Simulation summary

| Compound | Symmetry | Method | Remark | Energy of mixing from HgTe and HgSe in the F-43m structure [meV/atom] |
|---|---|---|---|---|
| Hg4TeSe3 | P-43m | PBE | doubtful: it includes the strain energy of another functional's geometry | 7.730 |